Computed values

| Compound | Space group | System | Theory | Remark | Result |
|---|---|---|---|---|---|
| CsSe2O6 | Fd-3m | - | PBE | - | E_f -0.65 eV per atom |
| ZnGeN2 | P3m1 | with the lattice vectors of ZnSiN2 | PBE | - | wavenumber of the lowest-lying optical phonon at the Brillouin zone centre (negative if imaginary) 105.7 cm-1 |
| Pt3Cu4Al5 | Cmm2 | - | PBEsol | - | mass density 9.623 g/cm^3; ⟨dNN⟩ 2.444 Å; cell length a 4.539 Å; b 8.937 Å; c lattice constant 8.288 Å; mean first-shell distance at the Pt site 2.543 Å |
| Na2S | Fm-3m | at 4 GPa | r²SCAN+rVV10 | - | calculated VBM–CBM gap 3.44 eV |
| Fe3Zr2Ge | P63/mmc | - | r2SCAN | - | DOS near EF (about ±0.4 eV) 0.496 states/eV per atom; spin polarization P close to the Fermi level -2.66 %; highest spin moment of any atom 2.303 μB |
| CoMgO2 | P3m1 | - | PBE | not the ground state | atomic volume 12.0 Å3/atom |
| GeSi2N4 | Pm | 3 GPa | PBEsol | - | atomic volume 10.9 Å3/atom |
| SnHfPb2O6 | P4/mmm | - | MACE-MPA-0 (machine-learned potential) | - | Hill-averaged shear modulus GH 79.31 GPa; E_Hill 203.9 GPa; elastic stiffness constant C11 265.8 GPa; elastic stiffness constant C12 119.1 GPa; elastic stiffness constant C13 94.67 GPa; elastic stiffness constant C33 277.7 GPa |